First-principles data

HSE06 gives the (10-10) surface of Ba2Cu6P3 (P-62m) (20.0 Å film) a calculated band gap of 0.00 eV.
HSE06 predicts that Li10CuAgO8 (C2/m) (remark: doubtful: two programs disagree under PBEsol) has a calculated band gap of 2.81 eV.
HSE06 predicts that AgZnPS3O (P1) has a calculated band gap of 3.39 eV.
SOGGA11-X gives CdZn5Se4TeS (P3) a calculated band gap of 4.15 eV.
HSE06 predicts that Pt2PdIn4 (R-3m) has a calculated band gap of 0.00 eV.
HSE06+D3 gives an atomically thin sheet of ordered ScSBr0.5I0.5 (Pmm2) (2L) a calculated band gap of 2.79 eV.
N12 gives Co5Ag3 (Cmmm) a calculated band gap of 0.00 eV.
HSE06 gives the In2Se (0001) surface (P6_3/mmc) (slab thickness = 22.5 Å) a calculated band gap of 0.00 eV.
PBEsol gives the MoCoGa (110) surface (F-43m) (slab thickness = 5.9 Å) a calculated band gap of 0.00 eV.
HSE06 predicts that the Ru2Co2CuAl5 (101) surface (P4/mmm) (slab thickness = 11.6 Å) has a calculated band gap of 0.00 eV.
LMBJ predicts that GaBN2 (P-4m2) has a calculated band gap of 4.53 eV.
HSE06 predicts that the (110) surface of Cs2TaBr6 (Fm-3m) (7.5 Å film) has a calculated band gap of 0.00 eV.